Simulation summary

| Crystal | System | Functional | Remark | Binding energy of occupied level 1, counted from the highest, with levels of like energy grouped [eV] | Binding energy of occupied level 2, counted from the highest, with levels of like energy grouped [eV] | Binding energy of occupied level 3, counted from the highest, with levels of like energy grouped [eV] | Binding energy of occupied level 4, counted from the highest, with levels of like energy grouped [eV] | Binding energy of occupied level 5, counted from the highest, with levels of like energy grouped [eV] | Binding energy of occupied level 6, counted from the highest, with levels of like energy grouped [eV] |
|---|---|---|---|---|---|---|---|---|---|
| gaseous LaHEt2 | name: diethylhydridolanthanum | G0W0@ωB97X-D3(BJ)//ωB97X-D3(BJ) | not checked against measurements | 7.9 | 8.4 | 12.3 | 13.0 | 14.6 | 15.3 |
| gaseous P(tBu) | name: (tert-butyl)phosphorus | G0W0@ωB97X-D3(BJ)//ωB97X-D3(BJ) | not checked against measurements | 8.9 | 10.0 | 10.5 | 12.2 | 13.4 | 14.0 |
| gaseous ZrF4(NH3) | name: amminetetrafluorozirconium | G0W0@ωB97X-D3(BJ)//ωB97X-D3(BJ) | not checked against measurements | 13.3 | 14.1 | 14.5 | 15.3 | 15.7 | 18.7 |
| gaseous PbF3 | name: lead trifluoride | G0W0@ωB97X-D3(BJ)//ωB97X-D3(BJ) | not checked against measurements | 11.9 | 13.9 | 14.4 | 14.7 | 14.9 | 15.7 |